DFT results

| Compound | Case | Theory | Remark | Result |
|---|---|---|---|---|
| Ru(0001) with a terrace Br coverage of 4.0 nm⁻² | etch step *RuBr + *Br → RuBr2(g) (the Ru is an adatom, and takes Br from the terrace), 1.01 nm² cell | r2SCAN+rVV10 | not checked against measurements; a higher saddle may lie on the way; the open-shell product is less sure | overall activation barrier including product desorption (maximum energy increase from any state to a subsequent one) 5.16 eV |
| Cl-terminated Si(001)-(2×1) under −3.0% in-plane strain | reaction GeH4(g) + Cl* → H* + GeH3Cl(g) (exchange with a surface group; the two bonds swap partners) at a surface Si atom, 2.22 nm² cell | ωB97M-V//r2SCAN+rVV10 with a CCSD(T) cluster correction | not checked against measurements; includes a rearrangement after desorption | effective energy barrier including the desorption step (largest climb from any state to any later state) 1.92 eV |
| hydroxylated m-HfO2(-111), OH_t = 2.3 nm⁻² and OH_br = 2.3 nm⁻² (t = terminal, br = bridging) | reaction O-H* + GaEt3 → O-GaEt2* + C2H6 (first ligand exchange), 1.31 nm² cell | r2SCAN+rVV10 | this method missed its lab check on barriers; a higher saddle may lie on the way; includes a rearrangement after desorption; other bonds change too | effective energy barrier including the desorption step (largest climb from any state to any later state) 0.78 eV |
| Rh(111) with a terrace Br coverage of 1.0 nm⁻² | etch step *Rh + *Br → RhBr(g) (the Rh is an adatom, and takes Br from the terrace), 0.99 nm² cell | rev-vdW-DF2//r2SCAN+rVV10 | not checked against measurements; its electronic state is in doubt; r2SCAN+rVV10's magnetism here may be an artefact; the open-shell product is less sure | overall activation barrier including product desorption (maximum energy increase from any state to a subsequent one) 4.48 eV |
| outward diffusion of H at the Mo(110) surface | the most weakly bound atom of an adsorbed layer of 14.3 H atoms/nm² (8 per cell), with the others left on the surface, from its most stable site 2.15 to 4.3 Å deep to that up to 2.15 Å deep | RPBE on rescaled rev-vdW-DF2 geometries | not checked against measurements | overall activation barrier Ea (not ZPE-corrected) 0.28 eV |
| (101) surface of α-cristobalite SiO2 with a single-silanol density of 4.9 nm⁻² | etch step (*O)3Si(CF3) + HF(g) + H2O(g) → (*O)2SiF(CF3) + *OH + H2O(g) (HF breaking the Si-O back bond, with H2O as the proton's relay), 1.63 nm² cell | rev-vdW-DF2//r2SCAN+rVV10 | r2SCAN+rVV10 missed its lab check on barriers; a better way to the gas may need less; a lower path may exist; the saddle may be that of another motion | overall Ea (max. rise from any state to a later one, incl. desorption) 2.30 eV |
| chlorine-terminated Si(001)-2×1 surface | reaction Ge2H6(g) + Cl* → GeH3* + GeH3Cl(g) (exchange with a surface group; the two bonds swap partners) at a surface Ge atom next to Si, 2.36 nm² cell | HSE06-D3(BJ)//r2SCAN+rVV10 | not checked against measurements; a lower path may exist; includes a rearrangement after desorption | effective energy barrier including the desorption step (largest climb from any state to any later state) 2.10 eV |
| hydrogen in-diffusion at Ir(111) | the most weakly bound atom of an adsorbed layer of 10.3 H atoms/nm² (6 per cell), with the others left on the surface, from its most stable site on the surface to that up to 2.15 Å deep | r2SCAN+rVV10 on rescaled rev-vdW-DF2 geometries | not checked against measurements; a lower route may have been missed; the saddle leads to a state with another adatom moved | overall activation barrier Ea (not ZPE-corrected) 1.52 eV |
| Pt(111) with a terrace Cl coverage of 5.6 nm⁻² | etch step *PtCl3 + *Cl → PtCl4(g) (the Pt is an adatom, and takes Cl from the terrace), 1.07 nm² cell | rev-vdW-DF2//r2SCAN+rVV10 | not checked against measurements; a higher saddle may lie on the way; its electronic state is in doubt; the open-shell product is less sure | overall activation barrier including product desorption (maximum energy increase from any state to a subsequent one) 3.88 eV |
| outward diffusion of C at the W(110) surface | 1.8 C atoms/nm², from its most stable site up to 2.15 Å deep to that on the surface | RPBE on rescaled rev-vdW-DF2 geometries | - | overall activation barrier Ea (not ZPE-corrected) 0.95 eV |
| inward diffusion of O at the Al-terminated Al3Ti(110) surface | the most weakly bound atom of an adsorbed layer of 10.0 O atoms/nm² (7 per cell), with the others left on the surface, from its most stable site on the surface to that up to 2.15 Å deep | r2SCAN+rVV10 on rescaled rev-vdW-DF2 geometries | not checked against measurements; the layer reconstructs the surface, and other reconstructions may be lower; metastable, as a structure with one of the layer's atoms under the surface lies lower | overall activation barrier Ea (not ZPE-corrected) 0.77 eV |
| inward migration of Cl at the RuAl(100) surface with Al termination | 1.4 Cl atoms/nm², from its most stable site up to 2.15 Å deep to that 2.15 to 4.3 Å deep | rev-vdW-DF2 | not checked against measurements; a host atom moved far off its site; the saddle leads to a state with a displaced host atom | overall activation barrier Ea (not ZPE-corrected) 1.31 eV; ΔE_ZPE (transition state minus initial state) 0 eV; prefactor of the rate constant at 300 °C 3.3e+12 s⁻¹ |